TiN (100), bare, reaction Co(CO)3(NO) → O* + C3CoNO3* at a full inhibitor layer of aniline (bound by aniline → C6H6N* + ½ H2; 4.5 per nm²), 1.78 nm² supercell; r²SCAN+rVV10 (remark: not checked against measurements); ETS − E(separated reactants): 1.70 eV; Ea from the adsorbed state: 2.01 eV; change in transition-state energy on inhibition, inhibited minus uninhibited, most favourable site on each surface: 3.65 eV; reaction energy with the products still adsorbed, referenced to the separated reactants: -0.38 eV